Calculated properties

Crystal, Symmetry, Functional, Electron m* at 8° relative to the a axis [m_e], Electron effective mass along b [m_e], m_e* (8° from c*) [m_e]
Rb2AcNpSe4, "P2/m, No. 10", r²SCAN+rVV10, 0.45, 0.46, 0.81